Computed values

compound, case, method, remark, quadrupole coupling C_Q of ¹⁷O [MHz]
non-crystalline InGaZnO₄, "O atom (bonded to 1 In, 1 Ga and 3 Zn; 3.14 Å from the defect) at interstitial H (charge -1; as a hydroxyl; nearest metals Ga at 2.2 Å, Zn at 2.3 Å, Ga at 2.7 Å, Ga at 2.7 Å and In at 3.0 Å)", HSE06 on r²SCAN geometries, "such values missed their lab check; a learned potential made the glass; metals trap two of the electrons, and in HSE06 such forms are almost never as stable as charge +1", 2.47